Q: What does LAK on r2SCAN geometries give for R3m InGaZnO4 with Y substituted for 6.25% of the Zn atoms (7.7×10²⁰ cm⁻³) (crystal with Ga and Zn in separate layers, periodic array of neutral dopants, at the undoped r2SCAN lattice, no spin-orbit coupling) (remark: the same calculation in HSE06 missed its lab check)?
A: The EF − EV is 3.024 eV, the shift of the absorption edge to higher energy is 1.054 eV, the electron Drude effective mass is 0.398 mₑ and the ħω_p is 1.63 eV.

Task: estimate the r2SCAN result for β-Ga2O3 (C2/m) with substitutional Re_Ga at a concentration of 3.2×10²¹ cm⁻³ (8.33% of Ga sites) (periodic array of neutral dopants, site beside 6 O, at the undoped r2SCAN lattice, no spin-orbit coupling) (remark: the same calculation in HSE06 missed its lab check; dopant states pin the Fermi level, so the carrier count is an estimate).
Answer: EF − EV 3.880 eV and shift of the absorption edge to higher energy 0.898 eV

Task: estimate the r2SCAN result for GaAlAs2 in the P-4m2 structure with 1.56% substitution of As by Se (3.4×10²⁰ cm⁻³) (ordered alloy, periodic array of neutral dopants, at the undoped r2SCAN lattice, no spin-orbit coupling) (remark: the same calculation in HSE06 missed its lab check; the sampled k-points may miss some valleys).
Answer: EF − EV 1.787 eV, shift of the absorption edge to higher energy 0.294 eV, electron Drude effective mass 0.278 mₑ and ħω_p 1.30 eV

Q: What does TASK on r2SCAN geometries give for MgZnO2 (Pmc21) with Ce on 3.12% of the Zn sites (6.6×10²⁰ cm⁻³) (ordered alloy, periodic array of neutral dopants, at the undoped r2SCAN lattice, no spin-orbit coupling) (remark: the same calculation in HSE06 missed its lab check)?
A: The EF − EV is 4.415 eV, the shift of the absorption edge to higher energy is 0.641 eV, the electron Drude effective mass is 0.505 mₑ and the ħω_p is 1.34 eV.

Q: What does LAK on r2SCAN geometries give for AlAs (F-43m) with a substitutional tellurium concentration of 1.4×10²¹ cm⁻³ (6.25% of the arsenic sublattice) (periodic array of neutral dopants, at the undoped r2SCAN lattice, no spin-orbit coupling) (remark: the same calculation in HSE06 missed its lab check)?
A: The EF − EV is 2.597 eV, the electron Drude effective mass is 0.459 mₑ and the ħω_p is 2.03 eV.

Q: What does HSE06 on r2SCAN geometries give for BP (F-43m) with a substitutional tellurium concentration of 2.7×10²¹ cm⁻³ (6.25% of the phosphorus sublattice) (periodic array of neutral dopants, at the undoped r2SCAN lattice, no spin-orbit coupling) (remark: this method missed its lab check)?
A: The EF − EV is 2.302 eV, the electron Drude effective mass is 0.427 mₑ and the ħω_p is 2.94 eV.

Q: What does r2SCAN give for BAs (F-43m) with a substitutional silicon concentration of 2.3×10²¹ cm⁻³ (6.25% of the boron sublattice) (periodic array of neutral dopants, at the undoped r2SCAN lattice, no spin-orbit coupling) (remark: the same calculation in HSE06 missed its lab check; the Fermi level is uncertain)?
A: The EF − EV is 1.694 eV.